Simulation summary

rhombohedral WNiMg2O6 (space group R3) by r2SCAN+U => sizes of spin moments (with spin-orbit coupling, Ni) 1.69 μB
monoclinic NpCd2MgO6 (space group P21/c) by r²SCAN => sizes of spin moments (with spin-orbit coupling, Np) 0.94 μB, net spin moment (with spin-orbit coupling) 0.95 μB per formula unit